Calculated properties

Compound & Case & Method & Remark & Result \\
\hline
freestanding HfO2 membrane with (101) faces and 5 cation layers, derived from the tetragonal P42/nmc polymorph & indices based on a 3.6 × 3.6 × 5.2 Å unit cell, F substituted for 4 O per 45 Å² on each face, 2 F per O removed & LDA on r²SCAN+rVV10 geometries & not checked against measurements; it may have no barrier to the lower form; only metastable & surface formation energy (mean of both faces, relative to the crystal and free HF and H2O at 0 K) -1.0 J m⁻²; relative energy ΔE with the bulk m-phase (P21/c) and isolated HF and H2O at 0 K as reference states -153.3 meV per cation; total-energy change per oxygen atom of the bare film replaced by 2 F, with uptake of HF and release of H2O (exothermic if negative) -1.700 eV; vacuum-level difference ΔE_vac between the two sides (absolute value) 0.00 eV \\
m-ZrO2 (001) slab in vacuum (P21/c, 6 cation layers) & 27 Å² surface cell, 2 O swapped for NH on each of the top and bottom faces & r²SCAN on r²SCAN+rVV10 geometries & not checked against measurements & surface formation energy (mean of both faces, relative to the crystal and free NH3 and H2O at 0 K) 2.9 J m⁻²; relative energy ΔE with the bulk m-phase (P21/c) and isolated NH3 and H2O at 0 K as reference states 804.3 meV per cation; surface functionalization energy per O replaced by NH (from the bare film, reactant NH3, byproduct H2O, negative if downhill) 1.089 eV \\
m-Hf0.5Zr0.5O2 (-101) slab in vacuum (P21/c, 8 cation layers) & Hf and Zr planes interleaved one by one, 1×2 periodic cell, both faces bare & r²SCAN+rVV10 & not checked against measurements & surface formation energy (mean of both faces) 1.7 J m⁻²; relative energy ΔE referenced to monoclinic P21/c bulk 471.8 meV per cation; vacuum-level difference ΔE_vac between the two sides (absolute value) 0.00 eV \\